DFT results

| Compound | Symmetry | Case | Theory | Deformation energy (1.4% strain in shear) [meV atom⁻¹] | Deformation energy (2.4% strain in shear) [meV atom⁻¹] | Deformation energy (3% strain in shear) [meV atom⁻¹] | Deformation energy (3.5% strain in shear) [meV atom⁻¹] | Deformation energy (4.4% strain in shear) [meV atom⁻¹] | Deformation energy (5.2% strain in shear) [meV atom⁻¹] |
|---|---|---|---|---|---|---|---|---|---|
| WS2 | P63/mmc | 2H polytype, in shear on (0001) along [1-100], other stresses relaxed | r2SCAN+rVV10 | 0.2 | 0.5 | 0.8 | 1.0 | 1.6 | 2.1 |